[DFT-PBEsol] HfPtZn in Pnma, #62, neutral Zn vacancy: net magnetic moment of the vacancy supercell relative to the pristine supercell = 0.00 μ_B
[r2SCAN+U] LiFeO2 in P41212, (112) surface: surface energy γ = 1.29 J/m^2
[r2SCAN+rVV10] Ca3TeO6 in R-3: electron density-of-states effective mass = 0.60 m₀, hole density-of-states effective mass = 8.93 m₀, smallest vertical gap to the next band up among states near the conduction band edge = 0.84 eV, m*e along the lightest axis = 0.54 m₀, largest principal value of the conduction-band effective mass tensor = 0.81 m₀, energy separation between the CBM and the opposite-spin conduction band edge = 0.00 eV
[DFT-r2SCAN] Zr₆CoAl₂ in P-62m, #189, elements: Al and Co: lowest Al–Co antisite pair formation energy = 1.45 eV